scission of surface-bound Al(CH3)Br into surface-bound AlBr and CH3 on Mo(111) / rev-vdW-DF2 (remark: this method missed its lab check) / activation barrier relative to the adsorbed reactant: 0.41 eV